We ran HSE06 (relaxed in HSE06) on H_O in a-InGaO (In:Ga = 3:1) (remark: a learned potential made the glass; not checked against measurements; in r2SCAN it would probably ionise first at some sites) and found that its site-to-site spread (SD) of the lowest single-jump barrier, metal-site H to OH, q = +1 is 0.36 eV and its standard deviation over sites of the lowest single-hop migration barrier for H moving between metal atoms, charge state +1 is 0.54 eV.
When Ta<sub>i</sub> in GeSi<sub>3</sub> (space group P-4m2) (atomically ordered alloy) is calculated with r2SCAN with HSE06 band edges (remark: a lower state may be missing; this method missed its lab check on levels), the zero-phonon line energy E<sub>ZPL</sub> for capture of a hole by the defect with charge 0 is 0.51 eV, the lattice relaxation energy for hole capture by the 0 charge state is 0.09 eV and the spectral width of the emission at T = 300 K (h⁺ capture, initial q = 0) is 0.16 eV.
When Hf<sub>C</sub> in 4H-silicon carbide (space group P6<sub>3</sub>mc) (site 2b, first shell 4 × Si at 1.88 Å on average, in the dopant's best-case growth limit, with Hf at -1.65 eV and C at -0.52 eV versus their elemental reference phases) is calculated with r2SCAN with HSE06 band edges (remark: not converged with the cell's size; an unsure finite-size correction; not checked against measurements), the formation energy at the VBM for charge state +3 is 6.32 eV.
When SiBr<sub>2</sub>(CH<sub>3</sub>)<sub>2</sub>* → SiBr(CH<sub>3</sub>)<sub>2</sub>* + Br* on W(110) is calculated with r2SCAN+rVV10//rev-vdW-DF2 (remark: not checked against measurements), the Δ<sub>r</sub>E for separately adsorbed species is 0.12 eV.